1. hydroxylated monoclinic ZrO₂ (-111) surface with 4.5 bridging OH/nm², after uptake of 3.0 HCl/nm², 1.33 nm² supercell: r2SCAN+rVV10 (remark: a rebuilt layer, which a real surface needn't reach) highest occupied level of the slab's upper half (relative to vacuum) -7.49 eV, lowest unoccupied level of the slab's upper half (relative to vacuum) -3.21 eV
2. initially bare α-Al2O3(1-102), after replacing 6.6 O per nm² by S, 1.22 nm² supercell: HSE06//r2SCAN+rVV10 (remark: a rebuilt layer, which a real surface needn't reach) highest occupied level of the slab's upper half (relative to vacuum) -7.02 eV, lowest unoccupied level of the slab's upper half (relative to vacuum) -2.99 eV